Calculated properties

According to r2SCAN, Sc<sub>2</sub>InN<sub>3</sub> [Immm, no. 71] (P = 10 GPa) has a d<sub>max</sub> from Sc to its first coordination shell of 2.251 Å and a relative volume change of -4.394 %.
According to r2SCAN, Y<sub>3</sub>Sc<sub>2</sub>InN<sub>6</sub> [C2/m, no. 12] (+1.2% uniaxial strain parallel to [010]) has a d<sub>max</sub> from Sc to its first coordination shell of 2.410 Å and an average strain perpendicular to the loading direction of -0.269 %.
At the r2SCAN level, ordered Sc<sub>0.75</sub>Ga<sub>0.25</sub>N [Pmmm, no. 47] (under biaxial strain of +0.8% in the (010) plane) shows a d<sub>max</sub> from Sc to its first coordination shell of 2.267 Å and an out-of-plane strain normal to (010) of -0.542 %.
According to r2SCAN, Y<sub>2</sub>ZrScP<sub>2</sub> [Immm, no. 71] has a d<sub>max</sub> from Sc to its first coordination shell of 2.851 Å.